- Se8 Si2 Ta1 Y1 [I-4m2]: DFT (PBEsol) formation enthalpy -0.63 eV/atom
- Co10TiAl [Imm2]: DFT (PBEsol) formation enthalpy -0.12 eV/atom
- B1 In2 N5 Y2 [R-3m]: r2SCAN+rVV10 formation enthalpy -0.39 eV/atom
- tin platinum sulfide (SnPt3S8) [P-3m1]: rVV10 formation enthalpy -0.47 eV/atom